formula	space group	case	theory	remark	E_vac − EF [eV]
Ti6CBi2(101) surface	I4/mmm	thickness t = 19.4 Å	DFT-PBEsol	-	3.95
Hf2Au3(100) surface	P4/nmm	thickness t = 5.3 Å	DFT-HSE06	-	3.97
Au8In(100) surface	C2/m	thickness t = 8.6 Å	DFT-PBEsol	-	5.11
Ti2Pd2In(100) surface	P4/mbm	thickness t = 7.4 Å	DFT-PBEsol	-	4.04
Ti3W4(0001) surface	R-3m	thickness t = 19.0 Å	DFT-HSE06	-	4.44
MgHfAs2	-	(11-20)-oriented film, ca. 8 Å thick, in the ordered crystal's own setting, outermost As sites occupied by Bi	TASK	-	3.87
BaIn3Bi	-	(100)-oriented film, ~7 Å thick, outermost In replaced by Ga	DFT-PBEsol	-	3.24
LaYRuCu(110) surface	F-43m	thickness t = 12.2 Å	WC	-	2.43
UCoP2(100) surface	P4/nmm	thickness t = 7.3 Å	BEEF-vdW	doubtful	4.23
YWN2(001) surface	Pnma	thickness t = 15.6 Å	BEEF-vdW	doubtful	4.52
RuRh2(11-20) surface	P-3m1	thickness t = 6.7 Å	BLYP	-	3.95
GaSe	-	chlorine substituting for selenium (ClSe) in a sheet, 1 out of 18	DFT-PBEsol	doubtful	3.78